DFT results

| Formula | Space group | Case | Theory | Remark | Result |
|---|---|---|---|---|---|
| AlCu$_{3}$Y$_{2}$Zn$_{4}$ | No. 115 | Si$_{Al}$ defect, 1 in 4 | r2SCAN+SOC | doubtful: it includes the strain energy of another functional's geometry | substitution energy -0.03 eV |
| Ga$_{2}$Se$_{3}$ | No. 12 | two-dimensional (2D) nanosheet, 2 layers | r2SCAN+D3(BJ) | - | cleavage energy 0.27 J/m2 |
| Ba$_{3}$Ge$_{2}$NiO$_{8}$ | No. 164 | - | r²SCAN | - | lattice constant a 5.699 Å; lattice constant c 7.381 Å |
| Ti5TaSb2 | P-4m2 | neutral Ti-on-Sb antisite, 32-atom cell | HSE | - | density of states within about 0.4 eV of the Fermi level 0.985 states/eV per atom |
| RaAlO6I | P312 | neutral O interstitial, 27-atom cell | TASK | doubtful: the cell's symmetry or starting geometry may have kept it from a lower structure | net spin moment of the cell 2 μB; largest spin moment on one atom 1.391 μB |
| CuIn$_{5}$Se$_{8}$ | No. 5 | V$_{In}^{×}$ defect (site 2 of 4), 28-atom cell | MGGAC | doubtful: the moment doesn't fit the electron count, so bands are partly filled on this k-mesh | net spin moment of the cell 1.164 μB; largest spin moment on one atom 0.289 μB |
| TeZr | - | Se$_{Te}$ defect in a sheet, 1 in 18 | HSE | doubtful | substitution energy -0.74 eV |
| Cr$_{5}$V$_{4}$ | No. 139 | - | r²SCAN | - | lattice constant a 8.683 Å; lattice constant c 2.881 Å; density 7.090 g/cm³; mean distance to the nearest neighbour 2.468 Å; shortest distance between two atoms 2.465 Å |
| Al$_{3}$Ba$_{5}$Ga$_{2}$Sn | No. 187 | V$_{Sn}^{×}$ defect, 44-atom cell | GGA-PBEsol | doubtful | density of states within about 0.4 eV of the Fermi level 0.449 states/eV per atom |
| F$_{8}$Ge$_{2}$V | No. 12 | Ge$_{i}^{×}$ defect, 33-atom cell, from the pure elements | rVV10 | doubtful | formation energy -0.19 eV |
| AgCNO | No. 11 | Be$_{N}$ defect, 1 in 12 | rVV10 | - | substitution energy 1.71 eV |
| Sr3Ca4Zn | P4/mmm | neutral C interstitial, 32-atom cell, from the pure elements | LDA | doubtful: it includes the strain energy of another functional's geometry | formation energy 0.65 eV |
| PtRu$_{6}$(100) slab | No. 12 | 8.8 Å film | HSE | doubtful: it includes the strain energy of another functional's geometry | surface energy 2.92 J/m2 |
| Ni$_{2}$SeTe$_{2}$(001) slab | No. 2 | 5.0 Å film | LDA | - | theoretical band gap 0.00 eV |
| IrY$_{5}$Zn$_{4}$(110) slab | No. 123 | 7.4 Å film | GGA-PBEsol | - | surface energy 1.21 J/m2 |
| MgSnP | P4/nmm | - | SevenNet-0 (machine-learned potential) | - | lowest optical phonon at the zone centre (negative if imaginary) 44.43 cm⁻¹ |
| O$_{4}$RuZn(001) slab | No. 13 | 5.0 Å film | LDA | doubtful: it includes the strain energy of another functional's geometry | surface energy 1.23 J/m2 |
| AgBaMg | No. 139 | V$_{Mg}^{×}$ defect, 30-atom cell, from the pure elements | SevenNet-l3i5 (machine-learned potential) | - | formation energy 0.45 eV |
| HgMg$_{2}$SeTe$_{4}$Zn$_{2}$ | No. 8 | - | r²SCAN | doubtful: it includes the strain energy of another functional's geometry | energy of mixing from HgZn4SeTe4 and HgMg4SeTe4 in the R3m structure 10.25 meV/atom |
| Al$_{5}$CoPd$_{4}$ | No. 123 | - | HSE | - | density of states within about 0.2 eV of the Fermi level 0.262 states/eV per atom; spin polarisation near the Fermi level -10.91 %; largest spin moment on one atom 1.469 μB |
| Se$_{3}$Te$_{4}$Y$_{8}$Zn | No. 166 | V$_{Te}^{×}$ defect (site 1 of 2), 32-atom cell | GAM | - | density of states within about 0.4 eV of the Fermi level 0.535 states/eV per atom |
| Ti4Mn4Co4SnGe3 | P-43m | - | SOGGA | - | energy of mixing from TiMnCoGe and TiMnCoSn in the F-43m structure 14.94 meV/atom |
| In$_{3}$Pd$_{12}$Pt | No. 123 | V$_{In}^{×}$ defect (site 2 of 2), 32-atom cell, from the pure elements | r2SCAN+D3(BJ)-ATM+SOC | doubtful: it includes the strain energy of another functional's geometry | formation energy 3.73 eV |
| C$_{12}$Sc$_{17}$Ti | No. 5 | - | GGA-PBEsol | - | lattice constant a 9.817 Å; lattice constant b 5.640 Å; lattice constant c 15.88 Å |
| MgPb$_{3}$S$_{5}$Sn(11$\bar{2}$0) slab | No. 160 | 4.0 Å film | r²SCAN | - | ionization energy 5.05 eV |
| VCo3Ni4 | I4/mmm | (100) surface, 5.2 Å film | r²SCAN | doubtful: the cells may be in different spin or electronic states, so their differences needn't come from the stated change | surface energy 2.67 J/m2 |
| AlCu$_{3}$In$_{2}$Y$_{3}$ | No. 38 | - | AM05 | - | theoretical band gap 0.00 eV |
| Cd$_{3}$Te$_{5}$Zn$_{2}$(010) slab | No. 8 | 8.9 Å film | bond-order (force field) | - | surface energy 0.63 J/m2 |
| H$_{4}$K$_{2}$Mg(001) slab | No. 139 | 6.7 Å film | BEEF-vdW | - | theoretical band gap 2.40 eV |
| Ga$_{4}$LaNiRu$_{2}$ | No. 166 | - | r²SCAN | - | density of states within about 0.2 eV of the Fermi level 0.547 states/eV per atom |
| Ag$_{3}$Ti$_{2}$(100) slab | No. 129 | 8.3 Å film | GGA-PBEsol | doubtful | surface energy 1.85 J/m2 |
| B$_{4}$TaW$_{2}$ | No. 71 | V$_{B}^{×}$ defect (9-fold site), 35-atom cell | r²SCAN | - | mean outward shift of the defect site's first shell of neighbours -0.009 Å; largest shift of a host atom 0.037 Å |